Computed values

We ran B2GP-PLYP-D3(BJ)//ωB97X-D3(BJ) on the gas-phase ion-pair dissociation e⁻ + SiH3F → SiH2F⁺ + H⁻ + e⁻ (remark: not checked against measurements) and found that its reaction threshold energy from thermochemistry at 0 K is 11.43 eV.
When the gas-phase dissociative ionization e⁻ + SnH2(OMe2) → SnH(OMe2)⁺ + H + 2 e⁻ is calculated with CCSD(T)//ωB97X-D3(BJ) (remark: not checked against measurements), the reaction threshold energy from thermochemistry at 0 K is 8.71 eV.
We ran r2SCAN-D4//ωB97X-D3(BJ) on the gas-phase dissociative ionization e⁻ + NEtMe2 → NMe2⁺ + C2H5 + 2 e⁻ (parent molecule: ethyldimethylamine) (remark: a ground state's spin is unsure; the ion is taken intact, though it has a lower isomer) and found that its reaction threshold energy from thermochemistry at 0 K is 11.46 eV.
We ran ωB97M-V//ωB97X-D3(BJ) on the gas-phase electron-impact dissociative ionization e + Si(OH)4 → Si(OH)3⁺ + OH + 2e (remark: not checked against measurements) and found that its reaction threshold energy from thermochemistry at 0 K is 12.50 eV.
We ran CCSD(T)//ωB97X-D3(BJ) on dissociative electron capture by gaseous InH3(NH3) to give InH2(NH3) + H⁻ (remark: not checked against measurements) and found that its reaction threshold energy from thermochemistry at 0 K is 2.46 eV.
We ran ωB97M-V//ωB97X-D3(BJ) on the gas-phase electron-impact dissociative ionization e + MoO(NH2) → MoO⁺ + NH2 + 2e (remark: not checked against measurements; a ground state's spin is unsure) and found that its reaction threshold energy from thermochemistry at 0 K is 11.55 eV.
We ran ωB97M-V//ωB97X-D3(BJ) on the gas-phase dissociative electron attachment e⁻ + ZrCpMe → ZrMe + Cp⁻ (remark: not checked against measurements; a ground state's spin is unsure) and found that its reaction threshold energy from thermochemistry at 0 K is 2.71 eV.
When the gas-phase dissociative ionization e⁻ + Rh(acac)(cod) → Rh(acac)⁺ + cod + 2 e⁻ (acac: acetylacetonato, cod: 1,5-cyclooctadiene) is calculated with r2SCAN-D4//ωB97X-D3(BJ) (remark: not checked against measurements), the reaction threshold energy from thermochemistry at 0 K is 10.88 eV.